Calculated properties

Q: What does r2SCAN+rVV10 with HSE06 band edges give for a film of P-6m2 InSe(0001) on I4/mmm Dy$_2$O$_2$Te(102) (remark: 4f levels left out)?
A: The VBO (film − the substrate) is -1.19 eV and the CBO (film − the substrate) is -1.75 eV.

Q: What does r2SCAN+rVV10 with HSE06 band edges give for I4/mmm Rb2HgO2(001) on P-4m2 AlGaAs2(001) [zincblende (100)]?
A: The VBO (film − the substrate) is -2.64 eV and the CBO (film − the substrate) is -1.00 eV.